* Ge2BiSbTe5 in P3m1, No. 156: HSEsol calculated E_gap 0.6 eV
* BiCuSeO in P4/nmm, No. 129, -3% biaxial strain parallel to (110), zero out-of-plane strain: PET-OMat-S (machine-learned potential) lowest optical phonon frequency at Γ (imaginary shown as negative) 56.20 cm-1